Computed values

GGA-PBEsol predicts that Ge substituting for As (site 1 of 2) in Ga5As3Se3 (Pmm2) (1 in 12) (remark: doubtful: the moment doesn't fit the electron count, so bands are partly filled on this k-mesh) has a total magnetic moment per cell of 0.545 μ_B and a largest local spin magnetic moment μ_spin of 0.053 μ_B.
r²SCAN+rVV10 predicts that Rh5V (Amm2) has a density of electronic states g(E) within roughly 0.4 eV on either side of the Fermi level of 1.083 states/eV per atom.
r²SCAN predicts that the (0 0 1) surface of CoSe4Ti2 (C2/m) (10.7 Å film) (remark: doubtful) has a work function Φ of 5.25 eV.
GGA-PBEsol predicts that CoNiCu5 (I4mm) has a density of electronic states g(E) within roughly 0.4 eV on either side of the Fermi level of 0.597 states/eV per atom, a DOS spin polarization near E_F of -40.42 % and a largest local spin magnetic moment μ_spin of 1.625 μ_B.